compound	space group	theory	result
orthorhombic intermetallic MoPd3	Pmmn, No. 59	r2SCAN	avg. Im ε_inter for λ from 800 to 2500 nm 48
monoclinic Cu3GeO2(PO4)2	P21/m, No. 11	r2SCAN	me* along b 8.3 mₑ; conduction-band effective mass at 18° from the normal to the (001) plane 16 mₑ; electron effective mass me* at 18° from a 49 mₑ
C3H14N2O11S2U	P-1	r²SCAN+rVV10	shortest H–O bond length 0.98 Å; shortest N–H bond length 1.03 Å; shortest H–C bond length 1.09 Å; shortest O–S bond length 1.45 Å; shortest U–O bond length 1.77 Å
genthelvite (Zn4Be3Si3O12S)	-	HSE06	theoretical band gap 5.8 eV